{"compound": "AlCl3 adsorbed on β-Si3N4(0001) with 6.0 F and 6.0 NH per nm²", "system": "coverage 0.67 per nm², intact", "method": "RPA@PBEsol//r2SCAN+rVV10", "remark": "not checked against measurements; counts from the monomer, though the vapour can be largely dimers", "energy of adsorption, negative when adsorption is favorable [eV]": -0.87}
{"compound": "pyridine adsorbed on hydroxylated hexagonal La2O3(0001), with 10.0 OH per nm²", "system": "coverage 0.83 per nm², intact", "method": "rev-vdW-DF2//r2SCAN+rVV10", "remark": "not checked against measurements; one of several forms of this termination; the surface is metastable, as it has a lower form", "energy of adsorption, negative when adsorption is favorable [eV]": -0.62}
{"compound": "SiH2(NEt2)2 adsorbed on bare TiN(100)", "system": "coverage 0.56 per nm², intact", "method": "vdW-DF2", "remark": "the same calculation in r2SCAN+rVV10 missed its lab check", "energy of adsorption, negative when adsorption is favorable [eV]": -1.40}
{"compound": "Zr(NMe2)4 adsorbed on bare α-Al2O3(0001)", "system": "coverage 0.73 per nm², intact", "method": "r2SCAN+rVV10", "remark": "not checked against measurements", "energy of adsorption, negative when adsorption is favorable [eV]": -6.40}
{"compound": "Si2H6 adsorbed on fluorinated monoclinic HfO2(001), with 7.6 bridging F per nm²", "system": "coverage 0.95 per nm², intact", "method": "ωB97M-V//r2SCAN+rVV10", "remark": "not checked against measurements; one of several forms of this termination; the surface is metastable, as it has a lower form", "energy of adsorption, negative when adsorption is favorable [eV]": -0.66}
{"compound": "SiMe3(NMe2) adsorbed on α-cristobalite SiO2(101) with 4.9 F per nm²", "system": "coverage 0.61 per nm², intact", "method": "CCSD(T)-corrected RPA+rSE//r2SCAN+rVV10", "remark": "not checked against measurements; the cluster correction is less sure than usual", "energy of adsorption, negative when adsorption is favorable [eV]": -0.43}
{"compound": "adsorbed atomic Cl on substrate-free monolayer MoS2", "system": "coverage 0.72 per nm²", "method": "ωB97M-V//r2SCAN+rVV10", "remark": "not checked against measurements", "energy of adsorption, negative when adsorption is favorable [eV]": -0.46, "adsorption energy referenced to half a gas-phase Cl2 molecule [eV]": 0.79}
{"compound": "CO on p(2×2)-O/Ru(0001), 0.25 ML O in hcp hollows", "system": "coverage 0.99 per nm², intact", "method": "RPBE", "remark": "not checked against measurements", "energy of adsorption, negative when adsorption is favorable [eV]": -1.58}
{"compound": "BCl3 adsorbate on Si(110) with a complete Si–H termination layer", "system": "coverage 0.80 per nm², intact", "method": "r2SCAN+rVV10", "remark": "not checked against measurements", "energy of adsorption, negative when adsorption is favorable [eV]": -0.28}
{"compound": "H2 adsorbed on Rh(111) precovered with 7.9 O per nm²", "system": "1.01 nm² cell", "method": "optB88-vdW//rev-vdW-DF2", "remark": "the same calculation in rev-vdW-DF2 missed its lab check on clean surfaces", "Ead (negative = bound) [eV]": -0.09}
{"compound": "SiH3N(C(CH3)(NCH3))(CH3) adsorbed on Si-terminated IrSi(011) (axes b < a < c)", "method": "rev-vdW-DF2", "remark": "this method missed its lab check; some starts fell apart, so it may be short-lived", "Ead (negative = bound) [eV]": -1.75, "formation energy (gas-phase reference states: CH4, NH3, SiH4, H2) [eV]": 2.52}
{"compound": "MoOCl4 adsorbed on Mo(110) with an Zn precoverage of 14.3 nm⁻²", "system": "1.12 nm² cell", "method": "rev-vdW-DF2", "remark": "this method missed its lab check on clean surfaces", "Ead (negative = bound) [eV]": -2.48}
{"compound": "N2H4 adsorbed on AlN(0001), with NH2 on three in four of the top Al atoms and NH3 on the rest", "system": "coverage 1.00 per nm², intact", "method": "ωB97M-V//r2SCAN+rVV10", "remark": "not checked against measurements; the slab has an unscreened polarization field", "energy of adsorption, negative when adsorption is favorable [eV]": -0.37}
{"compound": "hexafluoroacetylacetone (enol) adsorbed on bare monoclinic ZrO2(-111)", "system": "coverage 0.75 per nm², intact", "method": "r2SCAN+rVV10", "remark": "not checked against measurements; at best metastable, as a reacted form is lower in r2SCAN+rVV10", "energy of adsorption, negative when adsorption is favorable [eV]": -2.46}
{"compound": "Mo(C6H6)2 on Si0.5Ge0.5(100)-(2×1):H, one H on every dimer atom", "system": "coverage 0.82 per nm², intact", "method": "rev-vdW-DF2//r2SCAN+rVV10", "remark": "not checked against measurements; the gap nearly closes, so it's sensitive to the cell and method; one random arrangement of the alloy", "energy of adsorption, negative when adsorption is favorable [eV]": -0.55}
{"compound": "H2O adsorbed on Si-terminated tetragonal MoSi2(112)", "method": "optB88-vdW//rev-vdW-DF2", "remark": "the same calculation in rev-vdW-DF2 missed its lab check", "Ead (negative = bound) [eV]": -0.42}